Simulation summary

With r2SCAN, we obtain for GaCuIr2 (Fm-3m, cubic) an Ir 5d contribution to N(EF) in states per eV per Ir atom of 1.27, a Cu 3d contribution to N(EF) in states per eV per Cu atom of 0.77, a Ga 4s contribution to N(EF) in states per eV per Ga atom of 0.023 and a Ga 4p contribution to N(EF) in states per eV per Ga atom of 0.12.
With r2SCAN+rVV10, we obtain for Ba4InO (Cmcm) a Ba 5d contribution to N(EF) in states per eV per Ba atom of 0.18, an In 5s contribution to N(EF) in states per eV per In atom of 0.004, an In 5p contribution to N(EF) in states per eV per In atom of 0.36 and an O 2p contribution to N(EF) in states per eV per O atom of 0.005.
Calculations on Co2Ag3Cl8 (C2/m, monoclinic) with r2SCAN+U yield an Ag 4d contribution to N(EF) in states per eV per Ag atom of 0.90, a Co 3d contribution to N(EF) in states per eV per Co atom of 0.16 and a Cl 3p contribution to N(EF) in states per eV per Cl atom of 0.48.
With r2SCAN, we obtain for IrNi3Zr4 (Pmm2, orthorhombic) a Zr 4d contribution to N(EF) in states per eV per Zr atom of 0.81, a Ni 3d contribution to N(EF) in states per eV per Ni atom of 0.26 and an Ir 5d contribution to N(EF) in states per eV per Ir atom of 0.24.
With r2SCAN, we obtain for NiSr2Si3 (Fmmm, orthorhombic) a Sr 4d contribution to N(EF) in states per eV per Sr atom of 0.32, a Ni 3d contribution to N(EF) in states per eV per Ni atom of 0.56 and a Si 3p contribution to N(EF) in states per eV per Si atom of 0.34.
With r2SCAN, we obtain for Sc12Ni5Ga (Immm) a Sc 3d contribution to N(EF) in states per eV per Sc atom of 0.90, a Ni 3d contribution to N(EF) in states per eV per Ni atom of 0.40, a Ga 4s contribution to N(EF) in states per eV per Ga atom of 0.011 and a Ga 4p contribution to N(EF) in states per eV per Ga atom of 0.33.
Calculations on InZn6Ti5 (Immm, orthorhombic) with r2SCAN yield a Ti 3d contribution to N(EF) in states per eV per Ti atom of 0.73, a Zn 3d contribution to N(EF) in states per eV per Zn atom of 0.011, an In 5s contribution to N(EF) in states per eV per In atom of 0.039 and an In 5p contribution to N(EF) in states per eV per In atom of 0.19.
Calculations on CaYZn (I4mm) with r2SCAN yield a Ca 3d contribution to N(EF) in states per eV per Ca atom of 0.48, an Y 4d contribution to N(EF) in states per eV per Y atom of 1.32 and a Zn 3d contribution to N(EF) in states per eV per Zn atom of 0.015.